Calculations on a (1 0 0)-oriented ZrSc2YSb2 surface (space group I4mm) (d_slab = 8.3 Å) with r2SCAN meta-GGA yield an average nearest-neighbor distance ⟨dNN⟩ of 2.984 Å, a film thickness measured between the outermost atomic centers of 6.920 Å and a minimum distance between any two atoms of 2.926 Å.